DFT results

With PBEsol+DMFT, we obtain for the (10-10) face of TaFeB in P-62m, no. 189 (15.3 Å film) a calculated band-gap energy of 0.00 eV.

With PBEsol, we obtain for the (010) surface of InBi in Pmmn (14.1 Å film) a calculated band-gap energy of 0.00 eV.

Calculations on the (001) face of YGaF₆ in Fm-3m, no. 225 (12.2 Å film) with HSE06 yield a calculated band-gap energy of 7.31 eV.

With HSE06, we obtain for the (110) face of Au₇Ag₂In₂ in C2/m, no. 12 (6.2 Å film) a calculated band-gap energy of 0.00 eV.

Calculations on HfRu₂Si₂ in I4/mmm, no. 139 with HSE06 yield a calculated band-gap energy of 0.00 eV.

Calculations on Ti4WCo3 in P4/mmm with HSE06 yield a calculated band-gap energy of 0.00 eV.

Calculations on the (010) surface of BeZnSe2 in Pmn21 (7.6 Å film) with HSEsol yield a calculated band-gap energy of 3.53 eV.

Calculations on Y₃Pd₂Ga₃Ge in P-62m, no. 189 with HSE06 yield a calculated band-gap energy of 0.00 eV.

Calculations on ordered Mg₀.₅Cd₂.₅Y₄Ag in I4/mmm, no. 139 with PBEsol yield a calculated band-gap energy of 0.00 eV.

With PBEsol, we obtain for a (0001) film of Rh2In3 (about 11 Å thick) a calculated band-gap energy of 0.00 eV.

Calculations on the (100) face of Hf₂IrSi₂ in P4/mbm, no. 127 (6.2 Å film) with optPBE-vdW yield a calculated band-gap energy of 0.00 eV.

Calculations on Mg2Al3GaO8 in Cm with GW (G0W0@HSE06) yield a calculated band-gap energy of 7.22 eV.

With HSEsol, we obtain for Y3Te2S2 in C2/m a calculated band-gap energy of 0.00 eV.

Calculations on the (110) surface of SrMg2Bi2 in C2/m (9.0 Å film) with r2SCAN+D4 yield a calculated band-gap energy of 1.12 eV.

Calculations on a two-dimensional structure of HfPt₃Se₈ in C2/m, no. 12 (2 layers) with r2SCAN+D3(BJ) yield a calculated band-gap energy of 0.65 eV.

Calculations on Y₂RhGa₃ in P6₃/mmc, no. 194 with HSE06 yield a calculated band-gap energy of 0.00 eV.

With HSEsol, we obtain for Sb₂Se₂Te in Cm, no. 8 a calculated band-gap energy of 0.64 eV.

With r²SCAN, we obtain for the (010) face of ordered In₀.₅Al₀.₅N in Pna2₁, no. 33 (13.3 Å film) a calculated band-gap energy of 1.70 eV. Experimentally, In0.5Al0.5N (alloy, wurtzite, P63mc) has an optical gap of 2.56 eV (film, sputtered on sapphire, degenerate n-type 10^20-10^21 cm-3, Burstein-Moss shifted).

With LDA, we obtain for a (100) film of MgMnGe (about 8 Å thick, with In for the outermost Mg) a calculated band-gap energy of 0.00 eV.

With BEEF-vdW, we obtain for the (10-10) face of NiCu₂Zn₃ in P-3m1, no. 164 (7.1 Å film) a calculated band-gap energy of 0.00 eV.

Calculations on MnFeAl₂ in Fm-3m, no. 225 with PBEsol+DMFT yield a calculated band-gap energy of 0.00 eV.

Calculations on BeCd₃Se₄ in P-43m, no. 215 with r2SCAN-L yield a calculated band-gap energy of 1.40 eV.

Calculations on a two-dimensional structure of MoNCl₃ in P-1, no. 2 (2 layers) with vdW-DF2 yield a calculated band-gap energy of 1.59 eV.

With HISS, we obtain for a two-dimensional structure of SrThBr₆ in Pmma, no. 51 (2 layers) a calculated band-gap energy of 4.28 eV.